Computed values

formula  space group  method  remark  magnetic moment [μB/atom]
FeGeRe2  I-4m2, #119  r²SCAN  -  0.68
CaO3Os  Pnma, #62  r²SCAN  the magnetic order is undecided  0.00
STe2Zr  P2_1/m, #11  rev-vdW-DF2  -  0.00
CaMnO3  R-3, #148  r²SCAN  -  0.00